First-principles data

Formula & Space group & System & Method & Remark & Result \\
\hline
the reaction Al(N(CH3)2)(dmap)* → Al(dmap)* + N(CH3)2* on Al-terminated Ni2Al3(10-11) & - & dmap: 1-dimethylamino-2-propoxide & harmonic transition-state theory on rev-vdW-DF2 & this method missed its lab check on barriers & base-10 logarithm of the forward reaction rate constant in s⁻¹ at 200 °C 2.6; base-10 logarithm of the forward reaction rate constant in s⁻¹ at 300 °C 4.5; base-10 logarithm of the forward reaction rate constant in s⁻¹ at 400 °C 5.8; log10 of the backward rate constant in site⁻¹ s⁻¹ at 300 °C and unit coverages 4.3 \\
h-boron nitride & - & defect pair of a nitrogen antisite on the boron site and an oxygen dopant on a nitrogen site, experimental lattice parameters, q = 0, S = 1/2, approximately Cs symmetry & HSE06 & - & sum of B atomic spin populations 0.15 electrons; sum of N atomic spin populations 0.83 electrons; sum of O atomic spin populations 0.02 electrons \\
cubic lanthanum oxide & Ia$\bar{3}$ & tantalum dopant on a lanthanum site, substitutional on Wyckoff letter d (multiplicity 24), surrounded by 6 oxygen atoms averaging 2.45 Å away & r2SCAN & a lower state may be missing; the spin is unsure & unpaired-spin count for q = +2 0.0 \\
clean α-quartz SiO$_2$(0001) terminated with Si–O–Si bridges & - & reaction SiH(NMe2)3 → SiH(NMe2)2* + NMe2* (dissociative adsorption), slab area 1.44 nm² per cell & HSE06-D3(BJ)//r²SCAN+rVV10 with a ωB97M-V cluster correction & not checked against measurements; another bond may react more easily; may be largely strain & reaction energy ΔE$_r$ with respect to the isolated reactants 2.78 eV \\
reaction of SiF$_3$(AsH$_2$) with H$_2$O in water to give SiF$_3$(OH) and AsH$_3$ & - & 1 M undissociated species in pure water, implicit solvent only & DLPNO-CCSD(T)/CBS//B3LYP-D4 plus ωB97M-V/SMD solvation & checked against only a few measurements & Gibbs free energy of reaction at 25 °C -82.5 kJ/mol \\
a shorted capacitor of polar (Pca21) Hf0.5Zr0.5O2 (001) between O-ended IrO2(100) electrodes & - & 8 cation planes thick, ordered alloy, rutile IrO2 strained to fit the film, abrupt single-domain model, polarization counted from cubic fluorite, with 1/2 O removed and 1/2 F added for each outermost cation at its top interface, polarized toward the top interface & r²SCAN+rVV10 & not checked against measurements; an electrode reconstructed; the film became distorted at an interface & polarisation along the film normal at mid-thickness as a proportion of its bulk value 63 % \\
Ge-substituted InSb (F-43m, 6.25% Ge occupancy on the Sb site, 9.0×10²⁰ cm⁻³) & - & neutral dopants in a periodic supercell, lattice constants fixed at the undoped r2SCAN+rVV10 values, without SOC & LAK on r²SCAN geometries & not checked against measurements & rigid-band E$_V$ − E$_F$ of the undoped host at the same hole density 0.305 eV; g(E$_F$) of the undoped host in the rigid-band model at equal hole concentration 4.9e+21 per eV per cm³ \\
C54-TiSi$_2$(111) surface step SiHCl$_3$(a) → SiHCl$_2$(a) + Cl(a) (Si-terminated, 4.4 CH$_3$CH(CH$_3$)O/nm² preadsorbed) & - & cell cross-section 1.36 nm^2 & harmonic transition-state theory on rev-vdW-DF2 & this method missed its lab check on clean surfaces' barriers; the surface itself rearranges; the layer rearranges into a higher form than its reference, and a lower one may exist; an adsorbed state may be short-lived; the layer has a lower arrangement that the search missed; counts from the reactant's rearranged layer; the search may have missed a lower arrangement of the layer; the barrier may be too low, as DFT didn't follow the whole path; a lower path may have been missed & log10 of the backward rate constant in site⁻¹ s⁻¹ at 300 °C and unit coverages 6.2 \\
zinc-blende ZnS & - & fluorine dopant on a sulfur site & HSE06 & - & minimum F–Zn interatomic distance in charge state +1 2.04 Å; F displacement from the ideal lattice site, charge state +1 0.45 Å; minimum F–Zn interatomic distance in charge state -1 1.97 Å; F displacement from the ideal lattice site, charge state -1 1.18 Å \\
interstitially incorporated Ru in amorphous WO$_3$ & - & charge state 0, averaged over the lowest-energy site in each cell & r2SCAN & not checked against measurements; a learned potential made the glass; charge or spin leaves the guest in some cells; the glass settled further in some cells & insertion energy relative to bulk Ru 1.65 eV; solution energy relative to a free Ru atom -4.62 eV \\
SiH$_3$Cl(ads) → SiH$_2$Cl(ads) + H(ads) on Si-terminated NiSi$_2$(111), CO-precovered at 7.8 nm⁻² & - & cell cross-section 1.15 nm^2 & rev-vdW-DF2 & this method missed its lab check on clean surfaces' barriers; the layer has a lower arrangement that the search missed; the surface itself rearranges; counts from the reactant's rearranged layer; the layer is metastable & TS energy vs. gas-phase reactant 0.62 eV; transition-state energy relative to that on the clean surface, both referenced to the gas phase 0.39 eV \\
luzonite Ga3AlAs4 & P-43m & interstitial Ta, an ordered alloy & r²SCAN with HSE06 band edges & a lower state may be missing; a charge may not be stable & lowest charge state that is stable -1 e \\
MoOF4 adsorbed on Mo(110) precovered with 10.7 O per nm² & - & 1.12 nm² cell & rev-vdW-DF2 & the layer rearranges into a higher form than its reference, and a lower one may exist; an adsorbed state may be short-lived; the layer has a lower arrangement that the search missed & q$_{Bader}$(ads) -1.32 e; work-function difference between the surface with and without the adsorbate 0.55 eV; highest harmonic vibrational frequency of the adsorbate 654 cm-1 \\
tetragonal (P42/nmc) ZrO2 with Y on 12.5% of the cation sites, Si on 6.25% of the cation sites and compensating vacancies on 3.12% of the O sites & - & stress-free, one quasi-random Zr26Y4Si2O62 cell & LDA & not checked against measurements; the tetragonal cell is distorted, and is tetragonal only on average & ⟨ε$_∞$⟩ 5.21 \\
Cl-terminated Si$_{0.5}$Ge$_{0.5}$(100)-(2×1) (one Cl per dimer atom) & - & recoil ejection of GeCl from the surface, kick 50° from the outward normal at a random open azimuth to the group GeCl as a whole, which has 2 Ge-Ge and 1 Ge-Si bonds to the surface and whose Ge lies 2.05 Å below the highest atom, 1.22 nm² cell at 0 K, one trajectory after a recoil of 8.153 eV & r²SCAN molecular dynamics & - & restoring force on GeCl at 22.01 fs 2.12 eV/Å; restoring force on GeCl at 48.74 fs 1.69 eV/Å; restoring force on GeCl at 77.84 fs 0.30 eV/Å; restoring force on GeCl at 111.41 fs 0.07 eV/Å; restoring force on GeCl at 149.15 fs 0.09 eV/Å; restoring force on GeCl at 180.83 fs -0.03 eV/Å \\
indium zinc oxide (amorphous, 1 In per 1 Zn) & - & 12 O atoms (those within 4 Å of the defect) at an O vacancy (charge +2; the missing O was bonded to 2 In and 2 Zn; nearest metals Zn at 2.1 Å, In at 2.3 Å, Zn at 2.5 Å, In at 3.0 Å and In at 3.6 Å) & r2SCAN & not checked against measurements; a learned potential made the glass; includes a lasting rearrangement of the glass; without the cell's charged background, about 0.2 eV higher per unit of positive charge & site-averaged initial-state O 1s CLBE shift relative to the same sites without the defect 0.13 eV \\
gallium arsenide (GaAs) & - & copper dopant on a gallium site, total magnetic moment 2 μB for q = 0 and 1 μB for q = -1 & HISS & such values missed their lab check & luminescence band width at 0 K for capture of an electron by the defect with charge 0 0.11 eV; spectral width of the emission at T = 0 K (h⁺ capture, initial q = -1) 0.09 eV \\
an O vacancy holding one H in amorphous In-Sn-Zn oxide (In:Sn:Zn = 1:1:1) & - & - & HSE06 & a learned potential made the glass; not checked against measurements; leaves out levels buried in the valence band; some of its traps are shallow in r2SCAN, and may ionise in a larger cell & inter-site standard deviation of the occupied defect-state Kohn-Sham eigenvalue, charge -1 0.30 eV \\
gallium nitride (GaN) & - & defect pair of an arsenic dopant on a nitrogen site and a calcium dopant on a gallium site, defect charge of +3 & r2SCAN & such values missed their lab check & initial-state shift in N 1s core-electron binding energy (ΔCEBE) from its perfect-crystal value, for a single atom 1.6 Å from the defect center 1.31 eV; initial-state shift in N 1s core-electron binding energy (ΔCEBE) from its perfect-crystal value, for a single atom 1.8 Å from the defect center 2.02 eV; initial-state shift in N 1s core-electron binding energy (ΔCEBE) from its perfect-crystal value, for a single atom 2.3 Å from the defect center -0.05 eV; initial-state shift in N 1s core-electron binding energy (ΔCEBE) from its perfect-crystal value, for a single atom 3.5 Å from the defect center 1.68 eV; initial-state N 1s BE shift vs. pristine bulk (one atom at 3.6 Å from the defect center, lower-valued of 2 distinct environments there) 1.32 eV; initial-state chemical shift of the nitrogen 1s binding energy, referenced to the perfect lattice, for the atom with the higher value of 2 distinct kinds lying 3.6 Å from the centre of the defect 1.48 eV \\
formation of the C$_2$H$_4$⁺/ZrCl$_4$⁻ ion pair in electron collisions with free ZrCl$_4$(C$_2$H$_4$) molecules & - & - & CCSD(T)//ωB97X-D3(BJ) & not checked against measurements & thermodynamic threshold (T = 0 K) 9.08 eV \\
reactant complex of the gas-phase protolysis MoH2(EtCp)2 + HCOOH → MoH(EtCp)2(HCOO) + H2 & - & calculated as a singlet & ωB97X-D3(BJ) & - & molybdenum–hydrogen distance for the bond that the reaction cleaves 1.68 Å; Mayer bond order of the Mo–H bond broken in the reaction 0.83; hydrogen–oxygen distance for the bond that the reaction cleaves 1.00 Å; Mayer bond order of the H–O bond broken in the reaction 0.88; Mo–O separation for the bond created by the reaction 3.65 Å; Mayer bond order of the Mo–O bond formed in the reaction 0.00 \\
titanium trialuminide (TiAl$_3$) & I4/mmm & rhenium dopant on a titanium site & optB86b-vdW on r²SCAN geometries & not checked against measurements & defect formation energy of dissolved Re, chemical potentials fixed by bulk Re and bulk Ti 0.58 eV \\
all-amorphous HfO$_2$-on-Al$_2$O$_3$ stack & - & Al atom (bonded to 3 O at 1.78 to 1.80 Å and 1 Al at 2.70 Å; 1.5 Å from the defect's centre; 5.6 Å into the amorphous Al2O3 from the interface) at an O vacancy (charge 0; 4.2 Å into the amorphous Al2O3 from the interface) in a stack & PBEsol ΔSCF on HSE06 geometries & atoms' shifts narrowly missed their lab check; one small model of the interface; the frozen core made Al's shifts 12% off in test molecules & Al 2p binding energy shift relative to the average inside the defect-free amorphous Al$_2$O$_3$ -0.98 eV; Al 2p ΔBE (initial-state part, ref. mean BE inside a-Al$_2$O$_3$ without the defect) -0.43 eV; Al 2p binding energy shift arising from final-state effects, relative to the average line inside the amorphous Al$_2$O$_3$ in the absence of the defect -0.55 eV \\
rhombohedral lanthanum aluminate & R$\bar{3}$c & vanadium dopant on an aluminum site, total magnetic moment 0 μB for q = +2 and 1 μB for q = +1 & r2SCAN & - & configuration-coordinate difference ΔQ between the q = +2 and q = +1 equilibrium geometries 1.67 amu^½ Å; largest atom displacement on changing charge state, +2/+1 0.08 Å \\